Computed values

With DFT (LDA), we obtain for trigonal AsIn3NSb (P3m1) (under biaxial strain of +1.6% in the (0001) plane) (remark: doubtful: it includes the strain energy of another functional's geometry) an E(ε) − E(0) of 6.656 meV atom⁻¹.

With revTPSS, we obtain for ZrTiTa2Si4 (Pmm2) (on the lattice of ZrTiV2Si4) a near-Fermi-level density of states (DOS, window half-width ≈ 0.2 eV) of 0.461 states/eV per atom.

Calculations on tetragonal ordered W0.5Mo0.5O3 (P4/mmm) (at 2.5 gigapascals) with DFT (PBEsol) yield an a-axis lattice constant of 3.786 Å, a lattice parameter c of 7.572 Å, a D_calc of 5.748 g/cm³, an average nearest-neighbour interatomic distance of 1.891 Å, a shortest bond length from O to its first coordination sphere of 1.888 Å and a distance from O to its farthest first-shell neighbor of 1.898 Å.

With hybrid DFT (HSE06), we obtain for monoclinic ordered InP0.375As0.625 (Pm) (42% unlike-species pairs, Pm ordering) (remark: doubtful: it includes the strain energy of another functional's geometry) an energy difference ΔE with respect to the Amm2 arrangement having 42% dissimilar-atom pairs of 0.064 meV atom⁻¹.

With GFN1-xTB (tight binding), we obtain for hexagonal cobalt monosilicide (CoSi) (P6_3/mmc) an energy relative to the P213 phase of -4.14 meV atom⁻¹.

With CHGNet 0.3.0 (machine-learned potential), we obtain for MgZn5Se6 (P3m1) (+1.6% biaxial strain in the (10-10) plane) an E(ε) − E(0) of 2.221 meV atom⁻¹ and an average in-plane stress (tensile positive) of 0.998 GPa.

With r²SCAN+SOC, we obtain for a sheet of Hf2S3Se (remark: doubtful: it includes the strain energy of another functional's geometry) a ΔE_f of -1.74 eV atom⁻¹.

Calculations on orthorhombic PtRu11 (Pmm2) (under uniaxial strain of +1.5% in the [100] direction, other dimensions fixed) with PET-OMat-S (machine-learned potential) yield an E(ε) − E(0) of 4.829 meV atom⁻¹ and a uniaxial stress σ (positive in tension) of 7.212 GPa.

Calculations on trigonal ordered CuIn0.5Ga0.5O2 (P-3m1) (under biaxial strain of +1.6% in the (10-10) plane) with HSE03 yield a computed E_g of 1.31 eV.

Calculations on InPS2Te2 (C2) (-1% biaxial strain in the (001) plane) with PBE+D3(BJ) yield a (001) out-of-plane strain of 0.974 %.

With SevenNet-0 (machine-learned potential), we obtain for tetragonal O6SnSr2Ti (I4/m) (+1% [110] uniaxial strain) a volume per atom of 13.0 Å3/atom.

With DFT (PBE), we obtain for monoclinic MgO6Zn5 (Cm) a ΔE_f of -1.64 eV atom⁻¹.

With MACE-MPA-0+D3(BJ) (machine-learned potential), we obtain for BaCaTi2O6 (Fm-3m) (on the lattice of BaSrTi2O6) an arithmetic mean of the Voigt and Reuss shear moduli of 106.0 GPa, a VRH Young's modulus of 263.7 GPa, a C11 of 300.8 GPa, a C12 of 107.3 GPa, a C44 of 112.7 GPa and a ν_VRH of 0.244.

With DFT (LDA), we obtain for trigonal ordered MoReS3.5Se0.5 (P3m1) (under biaxial strain of +1.5% in the (0001) plane) a near-Fermi-level density of states (DOS, window half-width ≈ 0.4 eV) of 0.424 states/eV per atom.

With optB88-vdW, we obtain for Li3AsO4 (Pmn21) (+2.4% uniaxial strain along [001], other dimensions held) a hole eff. mass (directional harmonic avg.) of 3.011 m0.

With DFT (PBE), we obtain for monoclinic GeSi2 (Cm) (-0.8% [010] uniaxial strain) a distance from Ge to its farthest first-shell neighbor of 2.482 Å and an avg. transverse strain ε_T of 0.143 %.